| Crystal | System | Functional | DOS within ~0.2 eV of EF [states/eV per atom] | Spin polarization near EF [%] | Maximum local spin moment [μB] |
|---|---|---|---|---|---|
| Ni2Co2Fe | film with its surfaces parallel to the (100) planes, ~11 Å thick, indexed on the ordered crystal's axes, outermost Co replaced by Cu | r2SCAN meta-GGA | 0.807 | -64.77 | 2.980 |